DFT results

We ran PBEsol + Landauer transport on the CsCl-type NiAl(110) / CsCl-type RuAl(110) junction (listed bottom to top, strain ≤ 2.1%, close-packed rows parallel) (remark: the same calculation in r2SCAN missed its lab check on sharp joins of pure metals; an idealized interface) and found that its resistance–area product (RA) is 1.34 fΩ m², its average interface reflection coefficient for electrons coming from the NiAl below is 55.2 %, its R̄ (incident from the upper RuAl) is 66.6 % and its Landauer conductance per unit area is 0.4542 ×10¹⁵ S/m².
We ran PBEsol on HSE06 geometries on substitutional indium on the aluminum site (In_Al) in corundum (alumina) (charge -1, spin 1/2, about C3 symmetry, nucleus: O with 4 Al at 1.80 to 2.03 Å, 4.23 Å from the atom with the most spin, mean of 3 alike) (remark: this charge is never the stable one; the sign means little, as η is near 1) and found that its CQ(¹⁷O) is -2.11 MHz.
We ran HISS + transition-state theory with r²SCAN prefactors on hydrogen interstitial (H_i) in low-density amorphous InGaZnO4, density 5.53 g/cc (sample #1, 168 atoms) (remark: a learned potential made the glass; the activation energy is too high, to judge by measurements; the highest saddle's energy is only estimated) and found that its Ea(D) of the defect (q = +1, 100–400 °C) is 1.17 eV and its log D0 (base 10, D0 in cm²/s) from the Arrhenius relation D = D0 exp(-Ea/kT), q = +1, 100 to 400 °C is -1.0.
When a Ga atom (neighbours O at 1.85, 1.86 and 1.88 Å; H at 1.69 and 1.76 Å; nearest metal Ga at 2.86 Å; 1.64 Å from the defect) at an O vacancy holding two H (charge 0; as two H on metals; the missing O was bonded to 3 Ga; nearest metals Ga at 1.6 Å, Ga at 2.0 Å, Ga at 2.1 Å, Ga at 3.5 Å and Ga at 3.5 Å) in amorphous Ga-Zn oxide (Ga:Zn = 5:1) is calculated with HSE06 ΔSCF on r²SCAN geometries (remark: not checked against measurements; a learned potential made the glass), the Ga 2p binding energy relative to the average for gallium in the defect-free film is 0.20 eV.
When the reaction C2* → 2 C* on Si-terminated CoSi2(111) is calculated with r²SCAN+rVV10//rev-vdW-DF2 (remark: the same calculation in rev-vdW-DF2 missed its lab check; the saddle has no imaginary mode on a rigid slab; the barrier may be too low, as DFT didn't follow the whole path), the barrier height from the adsorbed reactant to the transition state is 2.28 eV.
When the bond-breaking step that turns adsorbed AlBrCl3 into adsorbed AlBrCl2 plus chlorine adatom on Al/Sc-terminated Al3Sc(111) is calculated with optB88-vdW//rev-vdW-DF2 (remark: this method puts whole depositions too far uphill), the reaction energy with each species adsorbed separately is -0.64 eV.
When a boron interstitial (B_i) in ferroelectric orthorhombic hafnium oxide (lowest-energy structure on the migration pathway) is calculated with HSE06 hybrid DFT (remark: a rival form or path lies close; not checked against measurements), the lowest principal elastic dipole moment at charge +3 and EF = Ev (positive sign: defect expands the lattice) is 2.0 eV, the median eigenvalue of Pij for q = +3 and EF = Ev (positive = lattice expansion) is 15.0 eV and the maximum principal elastic dipole, charge +3, EF − E_VBM = 0 (positive for expansion) is 20.1 eV.
We ran r2SCAN meta-GGA on the carbon–hydrogen complex (C_i–H_i) in 4H-silicon carbide (4H polytype, charge -1, C1 symmetry, atom: the defect's C, with 1 H, 1 C and 2 Si as neighbours) (remark: further local modes may be missing) and found that its on-site force constant along the stiffest axis (all other atoms fixed) is 55.7 eV/Å², its intermediate principal value of the onsite force-constant tensor Φii (all other atoms clamped) is 43.3 eV/Å² and its on-site force constant along the softest direction (all other atoms fixed) is 19.4 eV/Å².
We ran r²SCAN-D4//ωB97X-D3(BJ) on the gas-phase dissociative ionization e⁻ + LuH3 → LuH2⁺ + H + 2 e⁻ (remark: not checked against measurements) and found that its 0 K thermochemical limit for the reaction is 9.48 eV.
When gaseous InCl2(OCH2CF3) is calculated with PBE0-D3(BJ), the smallest In-Cl interatomic distance, central atom to ligand is 2.290 Å, the longest In-Cl bond length, centre to ligand is 2.304 Å, the d_In-O (central atom-ligand bond) is 1.993 Å, the intrinsic atomic orbital (IAO) charge of the central In atom is 1.15 e and the QTAIM atomic charge q(In) at the central atom is 1.74 e.
We ran ωB97M-V//r²SCAN+rVV10 on atomic N adsorbed on hydroxylated bixbyite Y2O3(111), with 3.1 bridging OH per nm² (adsorbate surface density 0.52 × 10¹⁸ m⁻²) (remark: not checked against measurements; a bond of the surface opens) and found that its ΔE_ads (negative means binding) is -1.85 eV and its energy of adsorption from half an isolated N2 molecule is 3.16 eV.
When a 5-layer stack of WS2 in AbA BcB CbC BcB AbA stacking (stacking notation starts at the bottom, capitals mark anions) is calculated with rev-vdW-DF2 (remark: not checked against measurements), the unit-cell parameter frozen at the single-layer value is 3.170 Å, the interlayer binding energy per interface is 22.71 meV/Å^2, the electrostatic potential of the top vacuum region relative to the bottom one is 0.0 mV and the 2D sheet polarization normal to the plane (positive toward the top) is 0.000 pC/m.
We ran ωB97M-V//ωB97X-D3(BJ) on gaseous Mo(NH2)4 (name: tetraamidomolybdenum) and found that its Mo 4d character of the vertically ionized orbital is 87 %, its H 1s character of the vertically ionized orbital is 11 % and its root-mean-square radius of the orbital emptied on vertical ionisation is 1.3 Å.
We ran r²SCAN+rVV10 on the reaction Hf(NMe2)4 → C8H23HfN4* + H* (by C-H scission; Hf(NMe2)4 = tetrakis(dimethylamido)hafnium) at a full inhibitor layer of acetic acid (bound by AcOH → C2H3O2* + ½ H2; 7.6 per nm²), less one molecule per cell, on clean (0001) facet of Ru (slab cell with a surface area of 1.57 nm²) (remark: an unconfirmed saddle) and found that its reacting C–H bond distance at the saddle point is 1.94 Å, its reacting H–Ru bond distance at the saddle point is 1.84 Å and its reacting C–Ru bond distance at the saddle point is 3.38 Å.
When a shorted capacitor of polar (Pca21) HfO2 (001) between Si-ended MoSi2(001) electrodes (8 cation planes thick, tetragonal MoSi2 strained to fit the film, abrupt single-domain model, polarization counted from cubic fluorite) is calculated with TASK on r²SCAN+rVV10 geometries (remark: not checked against measurements), the out-of-plane internal field E_int in the film (positive if parallel to the polarization) is 4.5 MV/cm.
We ran ωB97M-V/SMD//B3LYP-D4 on HOCl oxidation of the Si–H bond of the Si model cluster SiH(SiH3)2–H in water (oxidation in a single elementary step, 1 molar etchant, 3 more waters included explicitly) (remark: this method missed its lab check; B3LYP-D4 and ωB97M-V disagree, so the saddle may be misplaced) and found that its ΔE‡_elec(gas) contribution to ΔG‡ (25 °C) is 115.1 kJ mol⁻¹, its implicit solvation term in ΔG‡ (25 °C) is -5.3 kJ mol⁻¹, its ZPE part of the Gibbs barrier (25 °C) is -5.6 kJ mol⁻¹, its ΔH_therm contribution to ΔG‡(25 °C) is 3.8 kJ mol⁻¹ and its entropic barrier −TΔS‡ at 25 °C is 41.9 kJ mol⁻¹.
We ran r²SCAN on HSE06 geometries on the indium–silicon complex (In_Si–Si_i) in diamond cubic silicon (charge 0, spin 1/2, about Cs symmetry, nucleus: Si with 5 Si at 2.33 to 2.56 Å, 2.56 Å from the atom with the most spin, mean of 2 alike) (remark: probably depends on the cell's size) and found that its Voronoi atomic spin population ρ is 0.027 electrons.
When the etch step HF(g) → F (on 1 Mo) + H (on 2 Mo) (HF splitting its H-F bond, starting over Mo and S) on monolayer MoS2, with one top S in 16 missing (1.40 nm² slab model) is calculated with r²SCAN+rVV10 (remark: its k-points omit Γ, so the gap may be too wide), the pre-reaction highest occupied energy level of the slab with respect to vacuum is -6.07 eV and the lowest unoccupied level of the slab relative to the vacuum level before reaction is -4.85 eV.
When the gas-phase conversion of BBr3 to BBr2NHNH2 via protonolysis by N2H4 with release of HBr is calculated with CCSD(T)//ωB97X-D3(BJ), the reaction enthalpy ΔHr (298 K) is -77.1 kJ mol⁻¹.
When MnP-structured NiSi(010) with 1 F adatom/cell (lateral cell area of 114 Å²) is calculated with r2SCAN meta-GGA, the mean interatomic distance of bonded Si–F pairs linking added atoms and substrate is 1.61 Å.
We ran r2SCAN meta-GGA on TiN [Fm-3m] (in biaxial tension in (110), equal strains in the plane, free along its normal) (remark: run without spin, though a magnetic state lies lower at the highest stress) and found that its Ti-N bond length (most elongated bond) under a biaxial strain of 0% is 2.116 Å, its Ti-N bond length (most elongated bond) under a biaxial strain of 0.8% is 2.133 Å, its Ti-N bond length (most elongated bond) under a biaxial strain of 2% is 2.158 Å, its Ti-N bond length (most elongated bond) under a biaxial strain of 4% is 2.200 Å, its Ti-N bond length (most elongated bond) under a biaxial strain of 6% is 2.243 Å and its Ti-N bond length (most elongated bond) under a biaxial strain of 8% is 2.285 Å.
We ran rev-vdW-DF2 on the reaction W((CH3)3CN)2(N(CH3)2)2(g) + 2 SiH3CH3(g) → WSi2(s) + 2 CH3C(CH2)CH3(g) + 2 CH3NCH2(g) + 2 HCN(g) + 7 H2(g) (remark: this method missed its lab check, putting depositions too far uphill) and found that its ΔE_elec of reaction is 7.27 eV, its Gibbs free energy of reaction at 200 °C and 1 bar partial pressure of each gas is -0.41 eV, its Gibbs free energy of reaction at 300 °C and 1 bar partial pressure of each gas is -1.74 eV and its Gibbs free energy of reaction at 400 °C and 1 bar partial pressure of each gas is -3.09 eV.
When an O atom (bonded to 3 Ga at 1.86 to 1.97 Å) in amorphous InGaO_x (In/Ga = 1/5) (defect-free quenched configuration #1) is calculated with LAK on r²SCAN geometries (remark: such values missed their lab check; a learned potential made the glass), the ¹⁷O NMR quadrupolar coupling parameter C_Q is 6.40 MHz.
When a titanium interstitial (Ti_i) in zinc-blende gallium phosphide [F-43m, no. 216] (atoms exchanged with reservoirs of the pure elements) is calculated with rev-vdW-DF2 with HSE06 band edges (remark: a lower state may be missing; not checked against measurements), the defect formation energy with EF halfway between the VBM and CBM is 2.07 eV and the q minimizing the formation energy E_f(q) at EF = Eg/2 above the VBM is 1 e.